Calculated properties

We ran PBEsol on r²SCAN geometries on substitutional K on the Ti site in amorphous TiN (mean value over the sites sampled) (remark: not checked against measurements; a learned potential made the glass; some hops end in hardly any well; sites were chosen for an easy hop of the host's atom) and found that its barrier to hop into a neighbouring Ti vacancy is 0.63 eV.
We ran DFT-r2SCAN on substitutional Ta on the Ti site in amorphous Ti35Al15N50 (mean value over the sites sampled) (remark: not checked against measurements; a learned potential made the glass; other atoms move most in some hops; some hops don't start from their lowest state; sites were chosen for an easy hop of the host's atom) and found that its barrier to hop into a neighbouring Ti vacancy is 0.63 eV and its activation energy of the vacancy hop relative to Ti's own (barrier difference less binding) is 0.04 eV.